r²SCAN+D3(BJ)-ATM+SOC predicts that a Vac(Rh)^{0} center (site 3 of 3) in La2Rh4AlGe3 (P-4m2) (30-atom cell) has a density of states within about 0.4 eV of the Fermi level of 0.571 states/eV per atom.
r²SCAN+D3(BJ) predicts that a Se(P) center (next to 1 Al and 3 Ga) in Ga4AlP2Sb3 (Cm) (1 in 6) (remark: doubtful) has a net spin moment of the cell of 0.375 μB and a largest spin moment on one atom of 0.034 μB.
MACE-MPA-0 (machine-learned potential) gives Zr2TiSnO8 (C222) a bulk modulus of 151 GPa.
DFT-r2SCAN gives a N(i)^{0} center in Pd2AgB (R3m) (28-atom cell) a largest shift of a host atom of 1.341 Å.